| compound | symmetry | system | functional | result |
|---|---|---|---|---|
| AsCrS | Pmn2_1 | - | DFT-r2SCAN | mean atomic volume 18 Å^3/atom |
| K2SrTa2O7 | I4/mmm | no spin | DFT-r2SCAN | mass per unit volume 6.16 g/cm3; cohesive energy per atom 6.28 eV per atom |